Simulation summary

Compound, Space group, System, Functional, Remark, Result
monoclinic ZrO2, P21/c, "P on O's site, site 4e at 0.43 0.17 0.66", r2SCAN with HSE06 band edges, further charges may be stable, emission FWHM at 300 K for hole capture in charge state -1 0.60 eV
CaYCuTeSe₂, Cmcm, Vac_Te, r2SCAN+rVV10 with HSE06 band edges, further charges may be stable, PL band width W(300 K) for electron capture by the +2 state 0.36 eV